Simulation summary

Compound & Space group & System & Functional & Remark & Density of states within about 0.2 eV of the Fermi level [states/eV per atom] \\
\hline
YScSe2 & P-3m1 & (10-10) surface, 9.9 Å film & r2SCAN+SOC & doubtful & 0.664 \\